First-principles data

AgCuF6 (space group R-3) by r2SCAN meta-GGA -> lattice vibrational free energy at 50 K 52 meV atom⁻¹, lattice vibrational free energy at 100 K 50 meV atom⁻¹, lattice vibrational free energy at 200 K 39 meV atom⁻¹, lattice vibrational free energy at 298 K 19 meV atom⁻¹, lattice vibrational free energy at 600 K -82 meV atom⁻¹, lattice vibrational free energy at 1000 K -272 meV atom⁻¹
ordered Hg0.75Cd0.25Se (space group Pmn21) by r2SCAN+rVV10 -> lattice vibrational free energy at 50 K 16 meV atom⁻¹, lattice vibrational free energy at 100 K 6 meV atom⁻¹, lattice vibrational free energy at 200 K -29 meV atom⁻¹, lattice vibrational free energy at 298 K -75 meV atom⁻¹, lattice vibrational free energy at 600 K -261 meV atom⁻¹, lattice vibrational free energy at 1000 K -567 meV atom⁻¹
SrCaYBiO6 (space group P-1) by r2SCAN meta-GGA -> lattice vibrational free energy at 50 K 54 meV atom⁻¹, lattice vibrational free energy at 100 K 52 meV atom⁻¹, lattice vibrational free energy at 200 K 41 meV atom⁻¹, lattice vibrational free energy at 298 K 21 meV atom⁻¹, lattice vibrational free energy at 600 K -79 meV atom⁻¹, lattice vibrational free energy at 1000 K -269 meV atom⁻¹
ortho-II YBCO6.5 by r2SCAN meta-GGA -> lattice vibrational free energy at 50 K 49 meV atom⁻¹, lattice vibrational free energy at 100 K 47 meV atom⁻¹, lattice vibrational free energy at 200 K 34 meV atom⁻¹, lattice vibrational free energy at 298 K 12 meV atom⁻¹, lattice vibrational free energy at 600 K -95 meV atom⁻¹, lattice vibrational free energy at 1000 K -295 meV atom⁻¹
Na2BaCoV2O8 (space group P-3) by r2SCAN+U -> lattice vibrational free energy at 50 K 63 meV atom⁻¹, lattice vibrational free energy at 100 K 61 meV atom⁻¹, lattice vibrational free energy at 200 K 49 meV atom⁻¹, lattice vibrational free energy at 298 K 29 meV atom⁻¹, lattice vibrational free energy at 600 K -70 meV atom⁻¹, lattice vibrational free energy at 1000 K -255 meV atom⁻¹
Sr3IrO6 (space group R-3) by r2SCAN meta-GGA -> lattice vibrational free energy at 50 K 56 meV atom⁻¹, lattice vibrational free energy at 100 K 54 meV atom⁻¹, lattice vibrational free energy at 200 K 43 meV atom⁻¹, lattice vibrational free energy at 298 K 23 meV atom⁻¹, lattice vibrational free energy at 600 K -75 meV atom⁻¹, lattice vibrational free energy at 1000 K -263 meV atom⁻¹
CaBiGaB2O7 (space group Cmm2) by r2SCAN meta-GGA -> lattice vibrational free energy at 50 K 87 meV atom⁻¹, lattice vibrational free energy at 100 K 85 meV atom⁻¹, lattice vibrational free energy at 200 K 78 meV atom⁻¹, lattice vibrational free energy at 298 K 64 meV atom⁻¹, lattice vibrational free energy at 600 K -11 meV atom⁻¹, lattice vibrational free energy at 1000 K -162 meV atom⁻¹
CaPdIn (space group Pnma) by r2SCAN meta-GGA -> lattice vibrational free energy at 50 K 22 meV atom⁻¹, lattice vibrational free energy at 100 K 16 meV atom⁻¹, lattice vibrational free energy at 200 K -9 meV atom⁻¹, lattice vibrational free energy at 298 K -46 meV atom⁻¹, lattice vibrational free energy at 600 K -204 meV atom⁻¹, lattice vibrational free energy at 1000 K -472 meV atom⁻¹